Computed values

## 3C-SiC (F-43m), Cr on Si's site, charge +2, no free-carrier scattering
PBEsol (partly with r2SCAN force constants) + T-matrix and Boltzmann transport results
remark: the same calculation in r2SCAN missed its lab check on dopants that give free carriers; the defect's scattering is probably a little low; may not be converged in the phonon mesh; from a small supercell, whose images affect the defect strongly
critical defect density nc for a 10% loss of lattice thermal conductivity (LTC) at 300 K: 7.5e+18 per cm³
critical defect density nc for a 50% loss of lattice thermal conductivity (LTC) at 300 K: 1.2e+20 per cm³

## aluminum nitride (AlN), zirconium-for-aluminum substitution, defects of charge +1, no scattering by free electrons or holes, mean over crystal directions
HSE06 (partly with r2SCAN force constants) + T-matrix and Boltzmann transport results
remark: the same calculation in r2SCAN missed its lab check on dopants that give free carriers; the defect's scattering is probably a little low
critical defect density nc for a 10% loss of lattice thermal conductivity (LTC) at 300 K: 3.1e+18 per cm³
critical defect density nc for a 50% loss of lattice thermal conductivity (LTC) at 300 K: 5.9e+19 per cm³

## indium gallium zinc oxide (ZnInGaO4) (R3m), lanthanum-for-indium substitution, ordered structure, neutral defect, directionally averaged
PBEsol (partly with r2SCAN force constants) + T-matrix and Boltzmann transport results
remark: the same calculation in r2SCAN missed its lab check; the real, disordered material conducts heat much less well
critical defect density nc for a 10% loss of lattice thermal conductivity (LTC) at 300 K: 7.6e+19 per cm³

## alpha-gallium(III) oxide, hafnium-for-gallium substitution, defects of charge +1, no scattering by free electrons or holes, mean over crystal directions
HSE06 (partly with r2SCAN force constants) + T-matrix and Boltzmann transport results
remark: the same calculation in r2SCAN missed its lab check on dopants that give free carriers; the defect's scattering is probably a little low
critical defect density nc for a 10% loss of lattice thermal conductivity (LTC) at 300 K: 6.3e+19 per cm³

## diamond (carbon), substitutional calcium, -2 charge state, excluding phonon scattering by free carriers
HSE06 (partly with r2SCAN force constants) + T-matrix and Boltzmann transport results
remark: the same calculation in r2SCAN missed its lab check on dopants that give free carriers; from a small supercell, whose images affect the defect strongly
critical defect density nc for a 10% loss of lattice thermal conductivity (LTC) at 300 K: 1.5e+18 per cm³
critical defect density nc for a 50% loss of lattice thermal conductivity (LTC) at 300 K: 1.8e+19 per cm³